First-principles data

Formula; Space group; Case; Theory; Remark; Result
W2N; I41/amd; randomly placed Cl atoms on N sites, 3.1 per 100 lattice sites, or 9% of the N sites; LDA on PBEsol geometries; a cell changed shape, which a film might not allow; N(E_F) 0.53 states/(eV atom)
cristobalite-like GeSe2; No. 122; In at the Ge position (In(Ge)); HSE06; "a lower state may be missing; a charge may not be stable; not checked against measurements"; "zero-phonon energy for electron capture at a centre of charge 0 2.17 eV; E_rel (e⁻ capture at q = 0) 0.27 eV; average phonon energy ⟨ħω⟩ for electron trapping at a defect of charge 0 22 meV; lower limit of the Huang-Rhys parameter for electron capture at q = 0 12.1; classical barrier for electron capture by multiphonon emission at a center of charge 0 3.38 eV; peak emission energy E_em for electron capture at charge 0 (if radiative) 1.90 eV"
aqueous reaction between the F⁻ anion and Si(OH)3-CH2SiH3 (a cluster analogue of SiC or SiCO) that breaks the Si–C linkage; -; no further explicit waters, etchant at 1 mol/L, associative path; r2SCAN-D4/SMD//B3LYP-D4; "this method missed its lab check; B3LYP-D4 and ωB97M-V disagree, so the saddle may be misplaced; with so few waters the separated reactants lie too high, so the etchant seems too reactive"; "largest free energy barrier at 25 °C measured from the reactants or any preceding minimum 82.2 kJ mol⁻¹; log10 of the reaction rate per bond in 1/s from the Eyring equation at 25 °C with 1 M etchant -1.6"
BN; F-43m; Si on B's site, in its lowest form at each charge; DD-r2SCAN; not checked against measurements; "relaxation volume (charge state -1, electron reservoir at the VBM) 10.3 Å3; relaxation volume at charge -1, Fermi level at the bottom of the conduction band 9.7 Å3; min. slope of formation energy vs. (001) biaxial tensile strain across orientational variants of the defect, q = -1, E_F = VBM -418 meV/%; biaxial strain coefficient of the defect formation energy ((001) plane, tensile positive), highest value over all orientations, charge state -1, Fermi energy at the valence-band edge -411 meV/%; rate of change of the formation energy with uniaxial-stress tensile strain along [110], q = -1, Fermi energy at the valence band edge, lowest value over orientations -283 meV/%; maximum strain derivative of the defect formation energy over orientations, uniaxial tension along [110], charge state -1, Fermi level at the VBM -132 meV/%"
near-interface Si dangling bond (back bonds: 2 Si, 1 O) in Al2O3 on Si(001); -; 0.6 Å inside the Si from interface 1, where its top (001) surface meets Al2O3; HISS; "one site in one model; the same calculation in HSE06 failed its lab check"; effective electron correlation energy, U_eff, of the defect in charge state 0 0.62 eV
[1-10]-tilt symmetric (115) grain boundary in MoSi2 (C11b structure); -; -; LAK + Landauer transport; "the same calculation in r2SCAN missed its lab check on pure metals' clean boundaries; sensitive to the cell, as the crystal has few channels"; "ASR (area-specific resistance) 10.5 fΩ m²; electron reflection coefficient R (mean) 55.7 %; conductance per area from the Landauer formula 0.05290 ×10¹⁵ S/m²"
beta-Ga2O3; No. 12; N at the O position paired with an O vacancy defect (N(O)–Vac(O)), charge +2, spin 1/2, on the O site with 4 Ga at a mean 2.01 Å and the O site with 3 Ga at a mean 1.87 Å, about C1 symmetry, nucleus: O with 3 Ga at 1.84 to 1.96 Å, 2.96 Å from the atom with the most spin; r2SCAN on HSE06 geometries; in a test radical the isotropic part was over 25% off the all-electron value; "a_iso(¹⁷O) -5.58 MHz; uniaxial hyperfine constant b of the oxygen-17 nucleus (A∥ = a + 2b) -5.08 MHz"
an isolated pair of neutral Se and Kr atoms; -; lowest electronic state found, relative to the separate atoms; scalar-relativistic r2SCAN; not checked against measurements; "interatomic potential at 2.2 Å 1.537 eV; interatomic potential at 2.4 Å 1.158 eV; interatomic potential at 2.6 Å 0.670 eV; interatomic potential at 2.8 Å 0.312 eV; interatomic potential at 3 Å 0.131 eV; interatomic potential at 3.25 Å 0.031 eV"
bond-breaking step that turns adsorbed CH3NH2 into adsorbed CH3NH plus hydrogen adatom on Ni/Si-terminated NiSi(111); -; -; rev-vdW-DF2; not checked against measurements; surface reaction energy ΔE, each adsorbate in its own cell -0.37 eV
amorphous InGaZnO4 of low density (4.75 g/cm³); -; Ga atom (bonded to 4 O at 1.81 to 1.90 Å) (the lower in coupling of 2 such), defect-free, quenched sample 8; r2SCAN with semicore states; "such values missed their lab check; a learned potential made the glass"; ⁷¹Ga QCC (C_Q) 13.8 MHz
amorphous In-Ga-O with In:Ga = 1:5; -; "H atom (neighbours Ga at 1.64 Å (which has 3 O), Ga at 2.03 Å (4 O); nearest O at 2.50 and 2.62 Å) at an O vacancy holding two H (charge +2; as one H on metal and a hydroxyl; the missing O was bonded to 1 In and 3 Ga; nearest metals Ga at 1.9 Å, Ga at 2.2 Å, Ga at 2.3 Å, In at 2.5 Å and Ga at 3.6 Å)"; r2SCAN; "such values missed their lab check, which had only other elements; a learned potential made the glass"; "nuclear quadrupole coupling constant C_Q of ²H 0.069 MHz; EFG asymmetry parameter η 0.13"
isolated Na⁰–Ge⁰ atom pair; -; lowest-energy state found, μ > 0 for Ge(δ+) polarity; scalar-relativistic r2SCAN; -; "dipole moment μ at an interatomic distance of 1 Å -4.31 D; dipole moment μ at an interatomic distance of 1.1 Å -4.48 D; dipole moment μ at an interatomic distance of 1.2 Å -4.60 D; dipole moment μ at an interatomic distance of 1.3 Å -1.18 D; dipole moment μ at an interatomic distance of 1.4 Å -1.64 D; dipole moment μ at an interatomic distance of 1.5 Å -2.23 D"
H-terminated Si(110) (apart from the reaction site); -; "band of the rock of GeH3 bonded to Si (mixed with the motion of the slab's own bonds; 2 modes per cell) at the reacting site before the step GeH3* → GeH* + H2(g) (at two bonded surface atoms (Si-GeH3 and Si-H)), cell area 1.3 nm²"; PBEsol; not checked against measurements; out-of-plane IR intensity per cell 1.4 km/mol
gaseous RuH2(PF3)4; -; 10 Pa in 100 Pa of N2; unimolecular rate theory on ωB97M(2)//PBE0-D3(BJ); the same calculation in ωB97M-V missed its lab check on main-group rates; "log10 of an upper bound on the total one-step unimolecular decomposition rate in s⁻¹ at 100 °C -6.5; log10 of an upper bound on the total one-step unimolecular decomposition rate in s⁻¹ at 200 °C -1.7; log10 of an upper bound on the total one-step unimolecular decomposition rate in s⁻¹ at 300 °C 1.6; log10 of an upper bound on the total one-step unimolecular decomposition rate in s⁻¹ at 400 °C 4.0; lower-limit temperature for total one-step unimolecular decomposition at 0.01 s⁻¹ 190 °C"
gas-phase reaction B(nPr)3 → BH(nPr)2 + propene; -; -; transition-state theory on r2SCAN-D4//ωB97M-V; "not checked against measurements; the saddle lies below the separated products"; "base-10 logarithm of the high-pressure limiting rate constant (in s⁻¹) at 200 °C 0.1; base-10 logarithm of the high-pressure limiting rate constant (in s⁻¹) at 300 °C 2.3; base-10 logarithm of the high-pressure limiting rate constant (in s⁻¹) at 400 °C 3.9"
otherwise H-terminated 4H-SiC(0001) with bilayer steps; -; "reaction SiH2Cl2(g) → SiHCl2* + H* (dissociative adsorption; SiHCl2 goes to the C atom and H to the Si atom) at an atom of a step's edge and the lower terrace's nearest (bare C and bare Si), 2.62 nm² surface cell"; r2SCAN+rVV10; -; "TS distance between the Si and C atoms that become bonded 3.49 Å; TS distance between the H and Si atoms that become bonded 1.86 Å; transition-state interatomic distance of the Si–H bond broken in the reaction 1.58 Å; lower bound on the TS imaginary frequency 82 cm-1"
fluorine-terminated m-HfO2(-111) with a F surface density of 18.3 nm⁻²; -; ligand transfer F* + SiCl2(CH3)2 → Cl* + SiFCl(CH3)2, which hands Cl to a top Hf atom (originally bonded to 5 F and 3 O), 1.31 nm² surface cell; transition-state theory on HSE06-D3(BJ)//r2SCAN+rVV10; "r2SCAN+rVV10 missed its lab check on barriers; a lower path may exist; the starting site has a lower form; the surface is metastable, as it has a lower form"; "log10(rate/s⁻¹) per free site, from the gas at 1 Torr and 150 °C -9.4; log10(rate/s⁻¹) per free site, from the gas at 1 Torr and 250 °C -7.6; log10(rate/s⁻¹) per free site, from the gas at 1 Torr and 350 °C -6.3; common logarithm of the elementary-step rate constant in s⁻¹ at 150 °C, referenced to the adsorbed state -5.3; common logarithm of the elementary-step rate constant in s⁻¹ at 250 °C, referenced to the adsorbed state -2.1; common logarithm of the elementary-step rate constant in s⁻¹ at 350 °C, referenced to the adsorbed state 0.1"
a free-standing (110) film of 2 cation layers cut from tetragonal (P42/nmc) ZrO2; -; indexed on a 3.6 × 3.6 × 5.2 Å cell, in-plane lattice relaxed, with areas as cut, bare, held to its symmetry; one-shot HSE06 on r2SCAN+rVV10 orbitals and geometries; not checked against measurements; energy of the uncleaved crystal above the bulk monoclinic phase (space group P21/c) 96.6 meV per cation
isolated Ni adatom on free-standing 1H-phase monolayer MoS2 with one S vacancy in the top surface, strained biaxially by +2% (tensile); -; adsorbed from below; r2SCAN+rVV10; this method missed its lab check; z − z_mid, with z_mid the mid-plane of the sheet -2.46 Å
corundum (Al2O3); -; Si at the Al position (Si(Al)), charge 0, spin 1/2, about C3 symmetry, nucleus: O with 3 Al at 1.80 to 1.92 Å, 2.32 Å from the atom with the most spin, mean of 3 alike; HSE06; this charge is never the stable one; "a_iso(¹⁷O) -101 MHz; uniaxial hyperfine constant b of the oxygen-17 nucleus (A∥ = a + 2b) -12.3 MHz; e²qQ/h for ¹⁷O 2.42 MHz; EFG asymmetry parameter η 0.77; local spin population from Voronoi analysis 0.089 electrons; s-orbital spin population in the atom's PAW sphere 0.011 electrons"
pristine TiN(100); -; "reaction iPrOH → C3H7O* + H* (by C-H scission, on the surface's metal atoms; iPrOH = isopropanol), 1.16 nm² supercell"; optB88-vdW//r2SCAN+rVV10; not checked against measurements; annealed-surface reaction energy, separated reactants to adsorbed products -0.21 eV
C54 TiSi2(001) / 4 atomic planes of rock-salt TiN(001) / C54 TiSi2(001) junction; -; bottom layer first, surface-cell ratio 5:12:5, strain ≤ 3.9%, close-packed rows twisted 15° at the lower interface and 15° at the upper, axes ordered a < b < c; r2SCAN; "this method missed its lab check; an idealized interface; it has moments that may be an artifact"; W_ad between TiN and the overlying TiSi2 1.61 J/m²
gas-phase dissociation NMe2Pr → (CH3)2NCHCH2CH3 + H; -; parent molecule: N,N-dimethylpropylamine; PBE0-D3(BJ)//ωB97X-D3(BJ); not checked against measurements; D_0 3.70 eV
gaseous SiHClI; -; name: chloroiodosilyl radical; B2GP-PLYP-D3(BJ)//ωB97X-D3(BJ); -; adiabatic ionization potential 7.52 eV